[LAK on r2SCAN geometries] a-InGaZnO4 (low density, 4.75 g/cc), In atom (bonded to 6 O; 3.88 Å from the defect) at an O vacancy (charge +2; the missing O was bonded to 3 In; nearest metals In at 2.2 Å, In at 2.3 Å, In at 2.6 Å, Ga at 3.3 Å and Zn at 3.7 Å) (remark: such values missed their lab check, which had only other elements; a learned potential made the glass; includes a lasting rearrangement of the glass): quadrupole coupling constant C_Q of ¹¹⁵In = -225 MHz